1. NbSnS2 (P6_3/mmc), neutral Nb vacancy, 32-atom cell: DFT-PBE mean outward relaxation of the nearest neighbours around the defect 0.001 Å, maximum atomic displacement in the host lattice 0.122 Å